| formula | space group | case | theory | remark | result |
|---|---|---|---|---|---|
| SnHgS2 | #164 | (11-20) slab, 10.9 Å thick layer | HSEsol | doubtful: it includes the strain energy of another functional's geometry | surface energy γ 0.35 J/m^2 |
| Ta4MoSSe9 | #160 | neutral S-on-Se antisite (site 1 of 9), 45-atom simulation cell | HSE12s | - | density of states N(E) averaged over approximately EF ± 0.4 eV 0.459 states/eV per atom |
| Pd6InBi2 | #189 | (10-10) slab, 13.0 Å thick layer | HSE06 | - | density of states N(E) averaged over approximately EF ± 0.2 eV 0.239 states/eV per atom |
| SrCaNb2O6 | #121 | (100) slab, 8.4 Å thick layer | HSE12s | - | calculated band gap Eg 0.00 eV |
| TiWMoAl | #216 | (110) slab, 8.8 Å thick layer | HSE06 | doubtful: it includes the strain energy of another functional's geometry | surface energy γ 2.34 J/m^2 |
| Y2InN | Cmcm | (001) surface, 7.2 Å film | HSE06 | - | work function Φ 2.97 eV |
| CoTeS | - | B substitutional on S in a sheet, 1/12 substitution | HSE06 | - | substitutional energy 2.66 eV |
| Ag2CuSnSe4 | #82 | (100) slab, 11.7 Å thick layer | r²SCAN+D3(BJ) | - | IP 5.24 eV |
| CoNb3S6 | P6322 | Cu substituting for Co, 1 in 4 | GFN1-xTB (tight binding) | - | density of states N(E) averaged over approximately EF ± 0.4 eV 0.979 states/eV per atom |
| KPtF6 (potassium hexafluoroplatinate(V)) | #166 | Sr substitutional on K, 12.5% Sr substitution | r²SCAN | - | density of states N(E) averaged over approximately EF ± 0.4 eV 0.889 states/eV per atom |
| cubic perovskite BaMoO3 | Pm-3m | Se substituting for Mo, 12.5% Se | HSE06 | - | density of states N(E) averaged over approximately EF ± 0.4 eV 0.262 states/eV per atom |
| Ta2GaC MAX phase | - | Pb substitutional on Ta, 1/16 substitution | r²SCAN+rVV10 | - | substitutional energy 5.27 eV |
| MgAu8Al2 | #2 | neutral Mg-on-Al antisite, 33-atom cell, chemical potentials of the pure elements | HSE06 | doubtful: it includes the strain energy of another functional's geometry | formation energy E_f 0.07 eV |
| RbLiBr2 | P4/nmm | (001) surface, 9.6 Å film | PBEsol+D3(BJ) | - | electron affinity χ 1.90 eV |
| CuInCr4S8 | #216 | Sn substitutional on Cr, 1/8 substitution | PBEsol | - | density of states N(E) averaged over approximately EF ± 0.4 eV 0.139 states/eV per atom; near-EF spin polarization -31.74 %; net spin magnetization integrated over the cell 20 μB; largest local magnetic moment (spin contribution) 2.747 μB |
| 1T-niobium(IV) sulfide | - | - | LDA+SOC | - | density of states N(E) averaged over approximately EF ± 0.4 eV 0.533 states/eV per atom |
| CuIn4MnSe8 | #160 | neutral missing In atom (4-fold site), 28-atom simulation cell | r²SCAN | - | density of states N(E) averaged over approximately EF ± 0.4 eV 0.490 states/eV per atom; near-EF spin polarization 28.97 %; net spin magnetization integrated over the cell 5.247 μB; largest local magnetic moment (spin contribution) 4.035 μB |
| Ca2Al3 | #43 | - | LDA | doubtful: it includes the strain energy of another functional's geometry | heat of formation -0.27 eV per atom |
| TaIrCo4 | F-43m | Rh substituting for Co, 1 in 16 | PBEsol | - | cell parameter a 6.617 Å; average distance from the dopant site to its 6 nearest neighbors 2.399 Å; change in average atomic volume 1.483 % |
| Rb2MgCl2Br2 | #139 | - | PBEsol | - | volume 30.0 Å^3/atom |
| InGaAsSb | #99 | (110) slab, 16.1 Å thick layer | TM | - | density of states N(E) averaged over approximately EF ± 0.2 eV 0.323 states/eV per atom |
| Zr2PdAl3 | #166 | Ti substitutional on Zr, 1/8 substitution | optB88-vdW | - | density of states N(E) averaged over approximately EF ± 0.4 eV 0.884 states/eV per atom |
| NbCo5 | #216 | neutral interstitial B atom, Nb-rich environment, 24 atoms per supercell | r²SCAN | doubtful: it includes the strain energy of another functional's geometry | formation energy E_f 1.00 eV |
| CsCaInBr6 | #149 | (11-20) slab, 14.4 Å thick layer | PET-OMat-S (machine-learned potential) | - | surface energy γ 0.10 J/m^2 |
| Cs2PbCl2At2 | #139 | neutral missing Cl atom, 35-atom simulation cell | r²SCAN | - | mean outward displacement of first-shell atoms from the defect site -0.537 Å; maximum change in position of a host atom 0.537 Å |
| CaCo2Sb2 | I4/mmm | (100) surface, 8.5 Å film | optPBE-vdW | - | work function Φ 4.42 eV |
| Mg6IrPd2 | #164 | - | optB86b-vdW | - | density of states N(E) averaged over approximately EF ± 0.2 eV 0.363 states/eV per atom |
| MnCoGa | #107 | (100) slab, 7.4 Å thick layer | PBEsol | - | average nearest-neighbor distance 2.420 Å; z_max − z_min of the slab's atomic positions 6.182 Å; smallest interatomic separation 2.310 Å |
| Li2SeI6 | #148 | two-dimensional crystal, 2-layer slab | rVV10 | - | IP 6.35 eV |
| IrCoZn6 | #25 | neutral missing Zn atom (site 1 of 4), 32-atom simulation cell | r²SCAN | - | mean outward displacement of first-shell atoms from the defect site -0.046 Å; maximum change in position of a host atom 0.149 Å |
| Hf9Zr3N5F | #8 | middle dopant pair | HISS | - | density of states N(E) averaged over approximately EF ± 0.4 eV 0.326 states/eV per atom |
| AgCuSnTe3 | #11 | neutral Cu-on-Te antisite (next to 3 Ag, 2 Sn and 1 Te), 24-atom simulation cell | PBEsol | - | density of states N(E) averaged over approximately EF ± 0.4 eV 0.448 states/eV per atom |